Q: What does r2SCAN+D3(BJ)-ATM give for a Se-for-Cl substitution in Cs2HfF4Cl2 [C2/m, No. 12] (1 in every 8 substituted) (remark: doubtful: it relaxed to a cell whose proportions differ from the given one's by over 8%)?
A: The net spin magnetization integrated over the cell is 1 Bohr magnetons and the largest local magnetic moment (spin contribution) is 0.669 Bohr magnetons.

Q: What does r2SCAN+SOC give for Te substituting for S (next to 2 Sn and 1 Ta) in TaSn3S4Se4 [P2/m] (1 in 8)?
A: The density of electronic states g(E) within roughly 0.4 eV on either side of the Fermi level is 0.190 states/eV per atom.